DFT results

r²SCAN+rVV10 run on Mg+Zr co-substituted AlN in the zinc blende structure (cation site fractions: Mg 12.5%, Zr 12.5%), stress-free, one quasi-random Al36Mg6Zr6N48 cell (remark: not checked against measurements) finished: energy relative to the wurtzite phase = 56.1 meV per formula unit
DFT (LDA) run on GaN:Li,Zr (4.17 and 8.33 cat%, respectively), layered hexagonal structure with the layers fixed flat, stress-free, one quasi-random Ga42Zr4Li2N48 cell (remark: not checked against measurements) finished: energy relative to the wurtzite phase = 354.4 meV per formula unit
DFT (LDA) run on cubic rocksalt (B1) ZnO with lithium and indium substituting 8.33% and 8.33% of the cations, respectively, stress-free, one quasi-random Zn40Li4In4O48 cell (remark: the same calculation in r2SCAN+rVV10 missed its lab check) finished: energy relative to the wurtzite phase = 120.4 meV per formula unit
DFT-r2SCAN run on AlN with 4.17% cation-site Y doping in the layered-hexagonal (h-BN-type) phase, layers held planar, stress-free, one quasi-random Al46Y2N48 cell (remark: not checked against measurements) finished: energy relative to the wurtzite phase = 231.5 meV per formula unit
DFT (LDA) run on zinc blende Al0.67Sc0.33N doped with 4.17% Y on the cation sites, stress-free, one quasi-random Al30Sc16Y2N48 cell (remark: not checked against measurements) finished: energy relative to the wurtzite phase = 124.3 meV per formula unit
r²SCAN+rVV10 run on Al0.75Sc0.25N with 12.5% cation-site Y doping in the layered-hexagonal (h-BN-type) phase, layers held planar, stress-free, one quasi-random Al30Sc12Y6N48 cell (remark: not checked against measurements) finished: energy relative to the wurtzite phase = 115.3 meV per formula unit
DFT-PBEsol run on rs-GaN doped with 6.25 cat.% Zn and compensated by V_N on 2.08% of the N sites, stress-free, one quasi-random Ga45Zn3N47 cell (remark: the same calculation in r2SCAN+rVV10 missed its lab check) finished: energy relative to the wurtzite phase = 773.7 meV per formula unit
r²SCAN+rVV10 run on cubic rocksalt (B1) GaN with lithium and niobium substituting 8.33% and 8.33% of the cations, respectively, stress-free, one quasi-random Ga40Li4Nb4N48 cell (remark: this method missed its lab check) finished: energy relative to the wurtzite phase = 543.5 meV per formula unit